{"formula": "NTa₃Zn₂", "sg": "P4₁32", "xc": "DFT (r2SCAN)", "atomic volume [Å³ per atom]": 14.0}
{"formula": "Cu6Zn6In", "sg": "C2/m", "case": "neutral Cu-on-Zn antisite (site 3 of 3), 26-atom cell, from the pure elements", "xc": "DFT (PBEsol)", "energy of formation [eV]": 0.24}
{"formula": "AuHgS", "sg": "C2/m", "case": "(001) surface, 12.9 Å film", "xc": "EV93", "WF [eV]": 4.27}
{"formula": "AuPtTi", "sg": "I4mm", "xc": "rVV10", "remark": "doubtful: it includes the strain energy of another functional's geometry", "ΔHf [eV/atom]": -0.66}
{"formula": "CsH₆AsC₂Se₂", "sg": "C2/c", "case": "Ge_{As} center, on 1 of 4 sublattice sites", "xc": "DFT (PBEsol)", "total magnetization of the cell [μ_B]": 1, "largest atomic spin magnetic moment [μ_B]": 0.278}
{"formula": "ScZn₂", "sg": "P6₃/mmc", "case": "(10-10) face, film thickness 9.0 Å", "xc": "optPBE-vdW", "density of states within about 0.2 eV of the Fermi energy [states/eV per atom]": 0.944}
{"formula": "GaRh₃", "case": "(111) film, approx. thickness 13 Å, In instead of the outermost Ga", "xc": "rev-vdW-DF2", "WF [eV]": 5.02}
{"formula": "Sb₆Ti₆Zr", "sg": "P6/mmm", "case": "(10-11) face, film thickness 12.9 Å", "xc": "optB88-vdW", "remark": "doubtful: it includes the strain energy of another functional's geometry", "specific surface energy [J/m^2]": 1.18}